## HfZrO4 (space group Pc), F on O's site next to Y on Hf's site, polar orthorhombic phase, Hf and Zr in alternate (001) planes, charge +1, spin 1/2, on the O site with 2 Hf and 1 Zr at a mean 2.11 Å, about C1 symmetry, nucleus: Zr with 7 O at 2.05 to 2.24 Å, 2.17 Å from the atom with the most spin
PBEsol on HSE06 geometries results
remark: a lower, rearranged state exists
⁹¹Zr quadrupole coupling constant CQ: 32.4 MHz
Voronoi atomic spin population ρ: -0.013 electrons

## monoclinic ZrO2 (space group P21/c), F on O's site next to Y on Zr's site, charge +1, spin 1/2, on the O site with 3 Zr at a mean 2.09 Å, about C1 symmetry, nucleus: Zr with 7 O at 2.06 to 2.27 Å, 4.3 Å from the atom with the most spin
PBEsol on HSE06 geometries results
⁹¹Zr quadrupole coupling constant CQ: -32.1 MHz
Voronoi atomic spin population ρ: -0.001 electrons

## zircon-type ZrSiO4, vacancy–phosphorus complex (V_{O}–P_{Si}), charge 0, spin 1/2, about Cs symmetry, nucleus: Zr with 7 O at 2.12 to 2.28 Å, 3.67 Å from the atom with the most spin
PBEsol on HSE06 geometries results
remark: not checked against measurements
⁹¹Zr quadrupole coupling constant CQ: -44.3 MHz